VAlO4 (space group F-43m, no. 216), ε_biax = -2% in the (001) plane
functional: DFT (r2SCAN)
remark: without LO-TO splitting
top zone-centre optical mode: 1069 cm-1

WPt5 (space group P-62m), +3% uniaxial strain along [1-100]
functional: EAM (force field)
elastic strain energy: 5.310 meV per atom
uniaxial normal stress (compression negative): 3.193 GPa

PtTiS4 (space group P-3m1, no. 164), at the lattice parameters of TiPtSe4
functional: r2SCAN+D3(BJ)
mean distance to the closest neighbouring atom: 2.446 angstrom
avg. NN distance at the S site (3 neighbors): 2.446 angstrom

In3GaBNP4 (space group Cm)
functional: DFT (PBEsol)
D(E) averaged from about 0.4 eV below to about 0.4 eV above E_F: 0.049 states/eV per atom
alloy formation enthalpy from the Cm parent compounds Ga4BNP4 and In4BNP4: 5.963 meV per atom

LiAgIn2Se3Te (space group P1)
functional: DFT (r2SCAN)
E_f: -0.73 eV atom⁻¹

MgCd4S2Se3 (space group R3m)
functional: Hartree-Fock
atomic volume: 28.9 Å3/atom

AgPdZr (space group I4mm, no. 107)
functional: r2SCAN+SOC
atomic volume: 18.0 Å3/atom

Al3CuCo2 (space group Cmmm, no. 65)
functional: PET-OMat-S (machine-learned potential)
E_f: -0.46 eV atom⁻¹

Sc2Se3 (space group C2/m, no. 12)
functional: r2SCAN0
computed bandgap energy: 2.35 eV
experiment: Sc2Se3 (Fddd): band gap = 2.13 eV

ordered In0.5Al0.5N (space group Pmc2_1, no. 26), ε_biax = -0.8% in the (010) plane
functional: PBEsol on HSE06 bands+SOC
spherically averaged electron mobility μ_n (300 K): 705.4 cm²/(V s)
mean mobility of electrons parallel to the strained plane at T = 300 K: 664.7 cm²/(V s)
out-of-plane electron mobility at 300 K under in-plane strain: 786.9 cm²/(V s)
isotropically averaged hole mobility (T = 300 K): 41.88 cm²/(V s)
mean mobility of holes parallel to the strained plane at 300 K: 56.60 cm²/(V s)
hole mobility μ_⊥ at 300 K (perpendicular to the strain plane): 12.43 cm²/(V s)

Sn4CuNi (space group P4/mmm, no. 123), [110]–[001] shear strain: +3.6%
functional: AM05
D(E) averaged from about 0.2 eV below to about 0.2 eV above E_F: 0.371 states/eV per atom
σ_shear: 0.962 GPa

Ra4SrO5 (space group I4/m)
functional: SOGGA
harmonic mean of the directional hole effective masses: 0.908 m_e

ZnCuRuV (space group F-43m, no. 216)
functional: DFT (r2SCAN)
mass density: 8.950 g/cm^3
mean distance to the closest neighbouring atom: 2.568 angstrom
a-axis length: 5.930 angstrom
avg. NN distance at the Cu site (8 neighbors): 2.568 angstrom

ordered Mg0.5Cd0.5O (space group R3m, no. 160), ε_biax = +2.4% in the (0001) plane
functional: DFT (r2SCAN)
a-axis length: 3.454 angstrom
unit-cell parameter c: 16.77 angstrom
mass density: 4.853 g/cm^3
mean distance to the closest neighbouring atom: 2.035 angstrom
minimum first-shell distance around O: 1.947 angstrom
longest center-to-vertex distance in the O coordination polyhedron: 2.215 angstrom

RhNbSi (space group F-43m, no. 216)
functional: DFT (r2SCAN)
effective mass of electrons: 0.20 m_e

Ga2AlPdSr2 (space group P-6m2, no. 187)
functional: vdW-DF2
atomic volume: 27.6 Å3/atom